Computed values

formula	case	method	remark	result
bare TiN(100)	reaction [C5H7O2]* + WCl5 → Cl* + [C5H7O2]WCl4* at a full inhibitor layer of acetylacetone (enol) (bound by Hacac → C5H7O2* + ½ H2; 3.4 per nm²), 1.78 nm² cell	optB88-vdW//r²SCAN+rVV10	not checked against measurements	energy of the transition state with respect to the separated reactants 0.60 eV
low-density non-crystalline InGaZnO4 (mass density 5.53 g/cm³)	Zn atom (bonded to 4 O; 3.46 Å from the defect) at an O vacancy (charge +2; the missing O was bonded to 1 Ga and 3 Zn; nearest metals Ga at 2.3 Å, Zn at 2.6 Å, Zn at 3.1 Å, Zn at 3.5 Å and Ga at 3.6 Å)	HSE06 on r²SCAN geometries	such values missed their lab check; a learned potential made the glass; the sign means little, as η is near 1	⁶⁷Zn NMR quadrupolar coupling parameter C_Q -27.5 MHz